With r2SCAN, we obtain for a C antisite on the Si site adjacent to vanadium substituting for Si in 4H-silicon carbide [#186] (4H polytype, charge -1, C1 symmetry, local vibrational mode: the highest of 5 found about its light atoms, mostly of atoms other than the defect's C, in a phonon gap) (remark: its lab check passed, but had no case like this; the defect has a further local mode, which wasn't calculated) a harmonic vibrational frequency of 708 1/cm, a harmonic wavenumber for a supercell of 96 lattice sites with single-k-point sampling of 709 1/cm and a harmonic frequency with ¹³C substituted for ¹²C at the defect C atom of 707 1/cm.